compound & space group & system & theory & remark & result \\
\hline
Cl-for-O substitution in amorphous In-Zn oxide with 1 In to every 5 Zn & - & site: O, original bond lengths: O–Zn 2.00 and 2.11 Å, O–In 2.15 and 2.21 Å & HISS & a learned potential made the glass; not checked against measurements; one site in one model; may include the glass's own relaxation & Fermi level, counted upwards from the conduction band minimum, at which the ion takes two electrons and parts into a neutral O vacancy and a distant ion (charge +1) 0.10 eV \\
zirconium (Zr) & P6$_3$/mmc & vanadium on a lattice site & RPBE on r2SCAN geometries & not checked against measurements & heat of solution of V from bulk vanadium 0.91 eV \\
rutile tin dioxide & P4$_2$/mnm & Sn-site Hg, total spin moment of 2 μB in the 0 charge state and 1 μB in the -1 charge state & DFT-HSE06 & such barriers missed their lab check, and real ones can be far lower & ΔE$_b$ for e⁻ capture (Marcus), initial charge state 0 0.09 eV; classical barrier for hole capture at charge state -1 (configuration-coordinate diagram) 0.27 eV; Marcus activation energy for hole capture by the defect in charge state -1 0.21 eV \\
Bi$_3$SbTe$_6$ & R-3m & interstitial Li, ordered phase of the alloy & DD-RSH-CAM & - & Li–Te nearest-neighbour bond length for charge +1 2.89 Å \\
monoclinic zirconia & P2$_1$/c & O-site Cl adjacent to Zr-site Y, charge +1, spin 1/2, on the O site with 3 Zr at a mean 2.09 Å, about C1 symmetry, nucleus: Y with 6 O at 2.17 to 2.36 Å and 1 Cl at 2.74 Å, part of the defect, 3.76 Å from the atom with the most spin & DFT-HSE06 & this charge is never the stable one; the isotropic part lacks core polarization & yttrium-89 principal hyperfine coupling closest to zero 0.22 MHz; intermediate-magnitude principal value of the ⁸⁹Y hyperfine tensor 0.34 MHz; ⁸⁹Y hyperfine A-tensor eigenvalue of largest magnitude 0.41 MHz \\
alpha-Al2O3 & R-3c & Ga on Al's site next to interstitial O, charge -1, spin 1/2, about C1 symmetry, nucleus: O with 3 Al at 1.85 to 1.98 Å and 1 O at 1.86 Å, part of the defect and with the most spin & r2SCAN on HSE06 geometries & this charge is never the stable one & nuclear quadrupole coupling constant of ¹⁷O -5.80 MHz; Voronoi spin population of the atom 0.475 electrons \\
amorphous In-Zn oxide (In:Zn = 5:1) & - & 12 non-hydroxyl O atoms (those within 4 Å of the defect) at interstitial H (charge +1; as a hydroxyl; nearest metals In at 2.6 Å, In at 2.7 Å, In at 2.7 Å, In at 2.8 Å and In at 2.8 Å) & DFT-r2SCAN & not checked against measurements; a learned potential made the glass; without the cell's charged background, about 0.2 eV higher per unit of positive charge & mean initial-state O 1s core-level shift (CLS) in binding energy vs. the same atoms without the defect 0.02 eV \\
α-quartz SiO2(10-10) with 7.6 vicinal silanols per nm² & - & etch step (*O)Si(OH)3 + H2O(g) + H2O(g) → *OH + H2O(g) + Si(OH)4(g) (H2O breaking the last Si-O back bond, with a second H2O as the proton's relay; once the site has reacted with 2 H2O), 1.31 nm² cell & r2SCAN+rVV10 & other bonds change too & vibrational zero-point correction to ΔE‡ with respect to the pre-reaction adsorption complex -0.02 eV; zero-point correction to the barrier measured from the separated reactants 0.22 eV; zero-point energy correction to the reaction energy from separated reactants to separated products 0.00 eV \\
an O vacancy with added F near the interface of amorphous HfO2 on amorphous Al2O3 & - & 0.9 Å into the amorphous HfO2 from interface 1 & DFT-HSE06 & one site in one model & total spin moment in charge state +1 0.00 μ_B; shortest bond length of the F atom, to Al, charge state +1 1.795 Å; intrinsic atomic orbital (IAO) partial charge of F in charge state +1 -0.49 e \\
bare GaAs(110) surface & - & surface Ga atom (bonded to 3 As, and to C of the adsorbate; 0.3 Å below the adsorbate-free surface's top heavy atom) beside intact adsorbed Pt(MeCp)Me3, surface coverage 0.74 nm⁻² & r2SCAN on r2SCAN+rVV10 geometries & partly dissociated, with a bond stretched by over 18% & Bader charge on Ga in the ground state 0.81 e; Bader charge on core-ionised Ga, counting the hole's positive charge 0.76 e \\
hexagonal lanthanum oxide & - & La-site Ti, N↑ − N↓ equivalent to 1 μB at q = 0 and 0 μB at q = -1, higher-lying local minimum at q = -1 & DD-r2SCAN & a lower electronic state was found; the host also self-traps holes; such values missed their lab check & luminescence band width at 0 K for capture of a hole by the defect with charge -1 0.50 eV \\
zincblende indium phosphide & F-43m & In-site Re, total spin moment of 1 μB in the +1 charge state and 0 μB in the 0 charge state & HISS & this method missed its lab check & (+1/0) level relative to the valence band maximum 0.69 eV; (+1/0) level's depth below the conduction band minimum 1.04 eV \\